DFT results

Formula, Symmetry, Case, Method, Remark, Result
chalcopyrite AgGaS2, -, "Cr-on-Ag substitution, 1 in 8", HSE06 hybrid DFT, -, calculated electronic gap between occupied and empty levels 0.840 eV; net spin magnetic moment per cell 5 μ_B; highest spin magnetic moment among all atomic sites 4.143 μ_B
Ga2Al5P4As3, "R3m, rhombohedral", "neutral Al-on-As antisite defect (site 1 of 3), 42-atom cell, from the pure elements", HSE06 hybrid DFT, doubtful: it includes the strain energy of another functional's geometry, defect formation energy 4.01 eV